With rSCAN, we obtain for CrP (chromium phosphide) (P63/mmc, No. 194) a density of states within about 0.2 eV of the Fermi energy of 0.528 states/eV per atom and a ⟨vF⟩ of 3.896 10⁵ m/s. With DFT (LDA), we obtain for E-phase TiNiSi (-2% biaxial strain parallel to (001)) a density of states within about 0.4 eV of the Fermi energy of 0.478 states/eV per atom, an E_strain of 11.48 meV per atom and an average in-plane stress (tensile positive) of -7.723 GPa. With DFT (PBEsol), we obtain for SnWO5 (Pmn21) (at 9 GPa) a computed direct band gap of 1.022 eV. With MACE-MPA-0 (machine-learned potential), we obtain for normal spinel copper(II) gallate an average volume per atom of 10.7 Å3/atom. With SevenNet-0 (machine-learned potential), we obtain for IrNi3Si4 (Pm, No. 6) a bulk elastic modulus of 175 GPa. With RPBE, we obtain for an ultrathin sheet of BAs (boron arsenide) an in-plane ⟨Y2D⟩ of 113.9 N/m. With optB88-vdW, we obtain for MgCdHF3 (Cmcm, No. 63) a computed direct band gap of 4.720 eV. Calculations on Sn2Ge2SeS2Te (P1) with DFT (PBEsol) yield an average volume per atom of 24.2 Å3/atom.